Simulation summary

Q: What does r2SCAN give for orthorhombic AgGa4 [#63]?
A: The ρ × λ (worst axis) is 17.9 ×10⁻¹⁶ Ω m².

Task: estimate the r2SCAN result for tetragonal Ca2ZnIn [#123].
Answer: absolute value of the nuclear quadrupole coupling constant of zinc 3.80 MHz, highest Zn NQR frequency 1.14 MHz, indium electric field gradient (V_zz) 6.99 ×10²¹ V/m², η of the EFG at In 0.00, absolute value of the nuclear quadrupole coupling constant of indium 130 MHz and highest In NQR frequency 21.7 MHz

Q: What does r2SCAN give for CrRh3Zn2 [P4/mmm]?
A: The stiffness coefficient c11 is 257 GPa, the stiffness coefficient c12 is 165 GPa, the stiffness coefficient c13 is 175 GPa, the stiffness coefficient c33 is 250 GPa, the stiffness coefficient c44 is 123 GPa and the stiffness coefficient c66 is 126 GPa.

Q: What does r2SCAN+rVV10 give for LiCl2F8 [C2/c]?
A: The density of states at the Fermi level is 0.25 per eV per atom.